Calculated properties

| compound | system | functional | remark | result |
|---|---|---|---|---|
| isolated slab with 5 metal-atom layers built from bulk non-polar Pbcn ZrO2 in the (001) orientation | Miller indices referred to a 5.0 × 5.6 × 5.2 Å cell, clean surface | r²SCAN+rVV10 | not checked against measurements; the Pbcn crystal isn't quite a minimum | surface energy (mean of both faces) 1.9 J/m²; energy relative to the bulk monoclinic (P21/c) phase 813.6 meV per cation; magnitude of the difference between its faces' vacuum levels 1.15 eV |
| isolated slab with 6 metal-atom layers built from bulk non-polar Pbcn Hf0.5Zr0.5O2 in the (001) orientation | indexing cell: 5.0 × 5.7 × 5.2 Å, cation order: alternating Hf/Zr planes, adsorbates: none | r²SCAN+rVV10 | not checked against measurements | surface energy (mean of both faces) 1.9 J/m²; energy relative to the bulk monoclinic (P21/c) phase 699.4 meV per cation; energy of the crystal that it was cut from relative to the bulk monoclinic (P21/c) phase 131.8 meV per cation; magnitude of the difference between its faces' vacuum levels 0.00 eV |
| free-standing (101) slab of polar orthorhombic (Pca21) HfO2 with 6 cation layers | c as polar axis, positive polar surface functionalized with OH⁻ and negative one with H⁺, areal density 1 per 36 Å² each | PBEsol on r²SCAN+rVV10 geometries | not checked against measurements | surface energy (mean of both faces, relative to the crystal and free H2O at 0 K) 1.3 J/m²; energy relative to the bulk monoclinic (P21/c) phase and free H2O at 0 K 533.9 meV per cation; energy of the crystal that it was cut from relative to the bulk monoclinic (P21/c) phase 60.0 meV per cation; energy change from the bare film (per pair of charges put on the faces, taking up H2O, negative if favorable) -3.175 eV |